Computed values

substitutional vanadium on an titanium site in a-Ti42C17N41, averaged over sites by DFT (r2SCAN) (remark: not checked against measurements; a learned potential made the glass; sites were chosen for an easy hop of the host's atom) → binding energy to a neighboring Ti vacancy (positive = attractive) 0.08 eV, Em into a neighbouring V_Ti 1.53 eV, vacancy-hop activation energy relative to Ti self-diffusion (migration barrier difference minus binding energy) 0.05 eV
amorphous Ti47N33O20 with one Ti atom replaced by Mo, averaged over sites by DFT (r2SCAN) (remark: not checked against measurements; a learned potential made the glass; sites were chosen for an easy hop of the host's atom) → binding energy to a neighboring Ti vacancy (positive = attractive) -0.17 eV